First-principles data

- (101)-oriented alpha-cristobalite SiO<sub>2</sub> with 4.9 Q3 Si-OH surface sites per nm², band of the Si-O stretch of OH bonded to Ru and Si (mixed with the bend of CH bonded to two C and Ru; one mode per cell) at the reacting site before the step O-Ru(C5H5)* + H2O + H2O → O-Ru(OH)* + CpH + H2O (earlier: RuCp2 binds at O-H and loses Cp as CpH), supercell cross-section 1.6 nm²: rev-vdW-DF2 average length of the stretching bonds 1.675 Å